Simulation summary

Task: estimate the r²SCAN result for Ru (space group P6_3/mmc, #194).
Answer: reflectivity at 450 nm 76 %, reflectivity at 550 nm 73 %, reflectivity at 633 nm 75 % and reflectivity at 650 nm 75 %

Task: estimate the r²SCAN result for LaRhZn11 (space group C2/m, #12).
Answer: compression modulus 96 GPa

Task: estimate the r²SCAN result for Zr4NiSi (space group P4/mcc, #124).
Answer: magnetization M 0.0 μB per atom

Q: What does r²SCAN give for La2Rh4PdGe3 (space group P-4m2, #115)?
A: The mean Bader basin volume V_Bader of La is 20.6 Å³, the mean Bader basin volume V_Bader of Rh is 19.5 Å³, the mean Bader basin volume V_Bader of Pd is 18.2 Å³ and the mean Bader basin volume V_Bader of Ge is 16.3 Å³.